Calculated properties

DFT (r2SCAN) run on Ga₂CaS₄ (Cccm), for T = 600 K finished: lattice thermal conductivity = 1.6 W/(m K), isotopically pure lattice thermal conductivity = 1.6 W/(m K), lattice thermal conductivity in 100 nm grains = 1.3 W/(m K), lattice thermal diffusivity = 0.86 mm²/s, isochoric heat capacity = 1.82 MJ/(m³ K), heat capacity weighted anharmonic linewidth percent of frequency = 5.3
r2SCAN+rVV10 run on Cu₃MgO₆H₆Cl₂ (P-3m1), for T = 300 K finished: lattice thermal conductivity (a) = 6.1 W/(m K), lattice thermal conductivity (b) = 6.1 W/(m K), lattice thermal conductivity (c) = 2.2 W/(m K)